AgAu4Nb (space group P4/mmm, tetragonal), (110)-oriented surface, slab thickness = 4.1 Å
functional: HSE
remark: doubtful
electronic density of states near the Fermi level (within about 0.2 eV): 0.204 states/eV per atom

WYN3 (space group Ama2, orthorhombic)
functional: GW (G₀W₀@r²SCAN)
calculated lowest direct bandgap: 2.820 eV